First-principles data

Q: What does r2SCAN give for orthorhombic trizirconium tetranitride (space group No. 62) (at 600 K)?
A: The wavenumber below which vibrational modes carry 50% of the heat current is 107 cm⁻¹ and the wavenumber below which vibrational modes carry 90% of the heat current is 296 cm⁻¹.

Task: estimate the r2SCAN+U result for orthorhombic YMnO3 (space group Pnma) (at 300 K).
Answer: ω at 50% κph accumulation (100 nm grains) 97 cm⁻¹ and ω at 90% κph accumulation (100 nm grains) 402 cm⁻¹

Q: What does HSE06 + spin-orbit coupling give for CoSb2-type rhodium diphosphide?
A: The Seebeck coefficient along the maximum-conductivity direction at zero doping and T = 600 K is 529 uV/K, the Seebeck coefficient along the maximum-conductivity direction at zero doping and T = 900 K is 360 uV/K, the zero-doping Seebeck coefficient at 600 K in the second most conductive principal direction is 606 uV/K, the zero-doping Seebeck coefficient at 900 K in the second most conductive principal direction is 426 uV/K, the Seebeck coefficient S of the undoped material at 600 K along the principal axis of lowest conductivity is 377 uV/K and the Seebeck coefficient S of the undoped material at 900 K along the principal axis of lowest conductivity is 274 uV/K.

Task: estimate the HSE06 result for Mg3VO4 (space group P2/c).
Answer: high-frequency relative permittivity 3.47, index of refraction 1.86, Δn 0.064, reflectance in the transparent region below the gap 0.091 and electronic polarizability 8.18 Å³ per formula unit

Q: What does r2SCAN give for SnGe2O4 (space group P42/mbc)?
A: The frequency of the highest phonon mode is 657 cm⁻¹, the average phonon frequency is 315 cm⁻¹, the Debye temperature θD from the average phonon frequency is 604 K, the largest frequency gap in the phonon band structure is 0 cm⁻¹, the phonon zero-point energy EZP is 58.6 meV atom⁻¹ and the specific heat cv at 298 K is 0.428 J/(g K).

Q: What does r2SCAN + spin-orbit coupling give for triclinic BaSiTe3 (space group No. 2) (remark: The undoped crystal's own electrons and holes change the coefficient by 10 μV/K or more up to 10¹⁸ per cm³ at 900 K, and the second set's often at heavier doping and lower temperature too. Those values hang on the gap, and on giving electrons and holes the same relaxation time. r2SCAN usually makes a gap too narrow. HSE06 gives these bands a gap of 1.43 eV)?
A: The electrical conductivity per relaxation time σ/τ of the undoped material at 600 K is 0.00020 ×10¹⁸ per Ω m s and the electrical conductivity per relaxation time σ/τ of the undoped material at 900 K is 0.013 ×10¹⁸ per Ω m s.

Q: What does r2SCAN give for Hg(IO3)2 (space group P21)?
A: The Kurtz–Perry effective second-harmonic generation coefficient dKP is 6.33 pm/V, the largest second-harmonic generation d coefficient for all-parallel polarisations is 9.31 pm/V and the nonlinear optical Miller delta δM is 0.148 pm/V.

Q: What does r2SCAN+rVV10 give for orthorhombic BaP4Te2 (space group No. 62) (at 300 K)?
A: The lattice thermal conductivity is 2.2 W m-1 K-1, the monoisotopic lattice thermal conductivity is 2.3 W m-1 K-1, the lattice thermal conductivity at a grain size of 100 nm is 1.9 W m-1 K-1, the phonon thermal diffusivity Dph is 1.6 mm²/s, the CV per unit volume is 1.36 MJ/(m³ K) and the anharmonic phonon line width in % of frequency (heat-capacity-weighted average) is 0.97.

Task: estimate the r2SCAN result for LaCuW2O8 (space group P-1) (at 300 K).
Answer: κL along a 1.9 W m-1 K-1, lattice contribution to the b-axis thermal conductivity 1.8 W m-1 K-1 and c-axis phonon thermal conductivity kph 1.5 W m-1 K-1

Q: What does HSE06 give for rhombohedral NbCu3SeS3 (space group No. 160)?
A: The high-frequency relative permittivity is 5.69, the index of refraction is 2.39, the Δn is 0.022, the reflectance in the transparent region below the gap is 0.168 and the electronic polarizability is 24.6 Å³ per formula unit.

Q: What does r2SCAN give for α-ruthenium tetraphosphide?
A: The static dielectric constant κ is 19.7.

Task: estimate the r2SCAN+rVV10 result for orthorhombic SnZrSe4 (space group No. 44) (at 600 K).
Answer: median phonon group velocity (heat-carrying modes, minimum-κ direction) 1.3 km s⁻¹ and median heat-carrier lifetime in the least thermally conductive direction 18 ps

Q: What does r2SCAN give for Pd5InP (space group P4/mmm) (remark: without LO-TO splitting)?
A: The top zone-centre optical mode is 321 cm⁻¹.

Q: What does PBEsol+U give for inverse trirutile WCr2O6?
A: The band center of the strongest IR absorption is 607 cm⁻¹, the integrated molar absorption coefficient of the strongest IR band is 4113 km/mol, the total infrared absorption intensity is 11315 km/mol and the maximum polar-mode LO frequency ωLO is 781 cm⁻¹.

Task: estimate the r2SCAN result for Ga2O3 (space group Pbcn).
Answer: per-axis rms displacement of Ga atoms from equilibrium at 0 K 0.035 angstrom and per-axis rms displacement of O atoms from equilibrium at 0 K 0.050 angstrom

Q: What does r2SCAN + spin-orbit coupling give for orthorhombic CdAg2SiTe2Se2 (space group No. 42) (remark: The undoped crystal's own electrons and holes change the coefficient by 10 μV/K or more up to 10¹⁸ per cm³ at 600 K and up to 10¹⁹ at 900 K, and the second set's often at heavier doping and lower temperature too. Those values, of which some even have their sign reversed, hang on the gap, and on giving electrons and holes the same relaxation time. r2SCAN usually makes a gap too narrow. HSE06 gives these bands a gap of 0.91 eV)?
A: The undoped Seebeck coefficient at 300 K in the density-of-states scattering model is -746 uV/K, the undoped Seebeck coefficient at 600 K in the density-of-states scattering model is -364 uV/K and the undoped Seebeck coefficient at 900 K in the density-of-states scattering model is -234 uV/K.